Ba2Cu2PuSe5 (C2/m) by r2SCAN+rVV10 → Vzz(Ba) 4.78 ×10²¹ V/m², quadrupole asymmetry parameter for barium 0.80, absolute value of the nuclear quadrupole coupling constant of barium 27.3 MHz, highest Ba NQR frequency 15.0 MHz, Vzz(Cu) -1.73 ×10²¹ V/m², quadrupole asymmetry parameter for copper 0.76
C13H20ClGaN2O2 (P-1) by r2SCAN+rVV10 → Vzz(Ga) 5.24 ×10²¹ V/m², quadrupole asymmetry parameter for gallium 0.53, absolute value of the nuclear quadrupole coupling constant of gallium 21.6 MHz, highest Ga NQR frequency 11.3 MHz, Vzz(Cl) 14.3 ×10²¹ V/m², quadrupole asymmetry parameter for chlorine 0.18
La6Zn5Sn (Cmmm) by r2SCAN → Vzz(Sn) -2.26 ×10²¹ V/m², quadrupole asymmetry parameter for tin 0.50
hafnium tin carbide MAX phase (P63/mmc) by r2SCAN → Vzz(Hf) 9.39 ×10²¹ V/m², quadrupole asymmetry parameter for hafnium 0.00, absolute value of the nuclear quadrupole coupling constant of hafnium 765 MHz, highest Hf NQR frequency 164 MHz, Vzz(Sn) -28.4 ×10²¹ V/m², quadrupole asymmetry parameter for tin 0.00
TlCrOsO6 (P312) by r2SCAN → Vzz(O) 5.98 ×10²¹ V/m², quadrupole asymmetry parameter for oxygen 0.99, absolute value of the nuclear quadrupole coupling constant of oxygen 3.70 MHz, highest O NQR frequency 0.980 MHz
antiperovskite Ca3GeN by r2SCAN → Vzz(Ca) -9.25 ×10²¹ V/m², quadrupole asymmetry parameter for calcium 0.00, absolute value of the nuclear quadrupole coupling constant of calcium 9.12 MHz, highest Ca NQR frequency 1.95 MHz, Vzz(Ge) 0.00 ×10²¹ V/m², Vzz(N) 0.00 ×10²¹ V/m²
SrMoO3(HAsO4)·H2O (C2/c) by r2SCAN → Vzz(Sr) 3.41 ×10²¹ V/m², quadrupole asymmetry parameter for strontium 0.74, absolute value of the nuclear quadrupole coupling constant of strontium 25.1 MHz, highest Sr NQR frequency 4.00 MHz, Vzz(Mo) 10.3 ×10²¹ V/m², quadrupole asymmetry parameter for molybdenum 0.71
LiEuSb (Pnma) by r2SCAN+rVV10 → Vzz(Li) 0.05 ×10²¹ V/m², quadrupole asymmetry parameter for lithium 0.32, absolute value of the nuclear quadrupole coupling constant of lithium 0.046 MHz, highest Li NQR frequency 0.023 MHz, Vzz(Eu) 3.64 ×10²¹ V/m², quadrupole asymmetry parameter for europium 0.45